Computed values

| crystal | symmetry | case | method | result |
|---|---|---|---|---|
| ordered Hf0.5Ti0.5O2 | No. 18 | - | r²SCAN | shear modulus 90 GPa; Young's modulus 238 GPa |
| intermetallic FeGa5 | No. 140 | (1 1 0) facet | r²SCAN | work function 4.4 eV |
| CoGa2N3 | P-4m2 | neutral N vacancy | r²SCAN | change of the net moment by a vacancy 0.00 μB |
| zinc indium selenide Zn2In2Se5 | No. 156 | - | r2SCAN+U+rVV10 | shear modulus 19 GPa; Young's modulus 51 GPa |